Computed values

hexagonal Cu$_7$P$_{12}$S$_9$Br$_7$ in P6$_3$mc, hexagonal was studied in r²SCAN, where its shortest P–S bond length equals 2.08 Å, its shortest Cu–P bond length equals 2.14 Å and its shortest Cu–Br bond length equals 2.39 Å. Within r²SCAN, orthorhombic LaYAlSi in Amm2, orthorhombic is found to have a magnetisation μ$_{0M}$ of 0.061 T and an electron spin polarisation at ε$_F$ of 13 %.